Crystal & Symmetry & Case & Theory & Remark & Result \\
\hline
Cs$_2$Ge$_3$Te$_5$ & C2/m & Ba$_{Cs}$ defect, 1/6 substitution & AM05 & doubtful: it includes the strain energy of another functional's geometry & substitution energy E$_{sub}$ -1.05 eV \\
IrRu(11$\bar{2}$0) surface & P$\bar{6}$m2 & film thickness 6.8 Å & r2SCAN+SOC & - & D(E) averaged from about 0.2 eV below to about 0.2 eV above E$_F$ 1.347 states/eV per atom \\
chalcopyrite MgSiP2 & I-42d & - & DFT-HSE06 & - & formation energy per atom -0.49 eV per atom \\
Fe$_6$Ho$_2$BC$_3$ & P$\bar{6}$m2 & - & PET-OMat-S (machine-learned potential) & - & polycrystalline transverse sound velocity 3.792 km s⁻¹; Θ$_D$ (elastic) 575.4 K \\
ZnAs2 & I4122 & neutral As vacancy, 24-atom cell, As-rich & SevenNet-0 (machine-learned potential) & - & E$_f$ 0.87 eV \\
Ti6WO12 & R-3 & (10-11) surface, 11.3 Å film & DFT-r2SCAN & doubtful & total magnetic moment per atom 0.11 Bohr magnetons per atom \\
YLaCa$_2$(110) surface & P4mm & film thickness 7.9 Å & MS-PBEl & doubtful: it includes the strain energy of another functional's geometry & surface energy 0.62 J m-2 \\
Ru$_3$Nb$_2$Y(110) surface & P4/mmm & film thickness 4.4 Å & PET-OMAD-S (machine-learned potential) & - & surface energy 1.81 J m-2 \\